First-principles data

With G₀W₀@r2SCAN, we obtain for Pd₃Tl₂S₂ (#166) an excited-electron lifetime at 2 eV from one-shot GW of 7.3 fs, an inelastic mean free path of electrons at 2 eV from one-shot GW of 5.4 nm, an inelastic mean free path of electrons at 5 eV from one-shot GW of 1.1 nm, a G0W0 quasiparticle lifetime of holes 2 eV below the Fermi level of 3.8 fs and a hole IMFP at 2 eV (G0W0) of 0.58 nm.